Computed values

HSEsol run on Ni5GeSi (space group P4/mmm, #123) finished: density of states within about 0.4 eV of the Fermi level = 0.193 states/eV per atom